DFT results

AlYMgGe2 [P3m1] | hybrid DFT (HSE06) | theoretical E_g 0.00 eV
(110)-oriented Pt2Nb surface [Immm], film 11.4 angstroms in thickness | hybrid DFT (HSE06) | theoretical E_g 0.00 eV
ZrSnTe4 [Imma], (110) surface, 8.4 Å film | hybrid DFT (HSE06) | theoretical E_g 0.27 eV
ZrMoN2 [Pnma], (010) surface, 7.6 Å film | r2SCAN+SOC | theoretical E_g 0.00 eV
Cs2LuAgF6 [Fm-3m], (110) surface, 6.4 Å film | DFT (PBEsol) | theoretical E_g 2.93 eV
SnZrHf [P-62m] | hybrid DFT (HSE06) | theoretical E_g 0.00 eV
(11-20)-oriented ZnCdMg2O4 surface [P3m1], film 6.7 angstroms in thickness | DFT (PBEsol) | theoretical E_g 1.63 eV
Bi4Ti [P4/mcc] | DFT (r2SCAN) | theoretical E_g 0.00 eV